Calculated properties

Calculations on Ag at the Σ19 (116) symmetric tilt grain boundary about [1-10] in bcc Mo (solute on the Mo site 3.1 Å away from the interface plane, boundary area of 0.61 nm² per solute atom) with r²SCAN (remark: this method missed its lab check) yield an energy of the segregated solute minus that of the solute on a substitutional site in bulk Mo of -0.85 eV.